When a C atom (in C3H8N; bonded to 2 H, N and C; one of 2 alike) of reacted Hf(NEtMe)4 (split into C6H16HfN2 (on O and Si) and 2 × C3H8N (on Si)) on dried amorphous SiO2, with strained, exposed Si and 1.4 free OH per nm² (coverage 0.69 per nm²) is calculated with PBEsol ΔSCF on r²SCAN+rVV10 geometries (remark: not checked against measurements; one small patch, and a learned potential made the glass; the surface is metastable, as it has a lower form; other products may be lower), the core-level C 1s binding-energy shift (relative to C bonded to 2 H, N and C in gaseous Hf(NEtMe)4) is 0.30 eV.